* bare Ir(111) slab, surface Ir atom (bonded to 9 Ir, and to W of the adsorbate; level with the adsorbate-free surface's top heavy atom) beside intact adsorbed WCl5, at a coverage of 0.98/nm²: RPBE ΔSCF on r²SCAN+rVV10 geometries (remark: its lab check passed, but had no case like this) Ir 4f7/2 core-level binding energy relative to EF (calibrated against one experimental peak) 60.60 eV, binding energy offset of the iridium 4f7/2 photoemission peak from the substrate's own peak -0.21 eV